crystal	space group	method	result
EuSiN2	No. 122	DFT-r2SCAN	electron effective mass m* 1.20 m₀
K3LiAuO4	C2/c	DFT-r2SCAN	N(EF) 0.80 per eV per atom
C16H13IN2O	No. 2	r2SCAN+rVV10	effective mass of holes in the [110] direction 5.0 m₀; m*h (4° off [1−10]) 12 m₀
SrCaCuGe2Si	No. 69	DFT-r2SCAN	optical reflectivity R at 450 nm 47 %; optical reflectivity R at 550 nm 44 %; optical reflectivity R at 633 nm 43 %; optical reflectivity R at 650 nm 42 %
YMg3Pd2	No. 191	DFT-r2SCAN	ħω_p (intraband, unscreened) 5.17 eV; lowest unscreened intraband plasma energy over electric-field directions 4.53 eV; lowest volume plasmon energy Ep 7.53 eV; Q_LSP (−ε′/ε″) at 633 nm 1.4; αs (opaque sample) 32 %; visible transmittance T_vis at a film thickness of 10 nm 49 %
Mo5Ge3C	No. 193	DFT-r2SCAN	ħω_p (intraband, unscreened) 3.17 eV; lowest unscreened intraband plasma energy over electric-field directions 2.45 eV; Q_LSP (−ε′/ε″) at 633 nm 0.01; αs (opaque sample) 41 %; visible transmittance T_vis at a film thickness of 10 nm 24 %; mean imaginary dielectric constant ε₂ due to interband transitions at wavelengths of 800 to 2500 nm 48
Ca5Pd4Pt	No. 123	DFT-r2SCAN	ρλ along the worst axis 24.5 ×10⁻¹⁶ Ω m²
Mg2PSe	No. 8	DFT-r2SCAN	electron effective mass m* 0.30 m₀